crystal; space group; theory; remark; net spin moment [Bohr magnetons per atom]
monoclinic Nd6 O7 Se2; P2/m; r2SCAN; 4f moments left out; 0.00
Ga3O3(PO4); R3m; r2SCAN; -; 0.00
InSiO2(AsO4); C2; r2SCAN; -; 0.00
Cu2In3Sn; Fmm2; r2SCAN; -; 0.00
orthorhombic O4 V1 Zn2; Imma; HSE06; -; 0.00
monoclinic Cr1 Lu2 O6; Pc; r2SCAN; -; 0.00
La2Rh2Al; C2/c; r2SCAN; -; 0.00
orthorhombic Cu1 Si1 Y2; Amm2; r²SCAN+rVV10; -; 0.00
tetragonal Pt1 Ta1; P4/mmm; r2SCAN; -; 0.00
monoclinic Cs1 S8 Tb5; C2/m; r²SCAN+rVV10; 4f moments left out; 0.00
MgBeSn2As4; I-4; r²SCAN+rVV10; -; 0.00
cubic Ca1 Cu3 O12 Pt4; Im-3; r²SCAN+U; the magnetic order is undecided; 0.15
HfMoTe4; Pmn21; r²SCAN+D4; -; 0.00
monoclinic Ag1 Lu15 O56 Ti16; C2/m; r2SCAN; -; 0.00
Cd2O(CO3); Pnma; HSE06; -; 0.00
GaN (gallium nitride); -; r2SCAN; -; 0.00
trigonal In1 S6 Sn2; P-3m1; r²SCAN+rVV10; the magnetic order is undecided; 0.11
Mg2Ti3O8; P4332; HSE06; -; 0.00
orthorhombic Ca1 In1 Se8 Y3 Zn1; Pmn2_1; r²SCAN+rVV10; -; 0.00
hexagonal F1 K2; P6_3/mmc; r2SCAN; -; 0.00
Cs8Pb7SnO12; P1; HSE06; -; 0.00
trigonal B12 Ce1 In9 O36 Sc2; P312; r2SCAN; the magnetic order is undecided; 0.02
orthorhombic Fe2 Ni1 Si3; Cmmm; r2SCAN; -; 0.32
trigonal Bi2Se3 (bismuth selenide); P-3c1; rev-vdW-DF2; -; 0.00
NaSc6OsBr12; R-3; r2SCAN; -; 0.00
tetragonal Cs1 Cu2 Ge1 Zn1; P4/nmm; r²SCAN+rVV10; -; 0.00
Li2Ca2MgSiN4; P21/m; r2SCAN; -; 0.00
Ca8PtGe15O40; C2; r²SCANh; -; 0.00
hexagonal N6 Pb2 Sc5 Ti2; P6_3/mmc; r²SCAN+rVV10; -; 0.00
AcVO3; I4/mcm; HSE06; -; 0.00
Nb3Ni8Pd; I4/mmm; r2SCAN; -; 0.00
tetragonal Al2 Ca1 Na1 Pd8; P4/nmm; r2SCAN; -; 0.00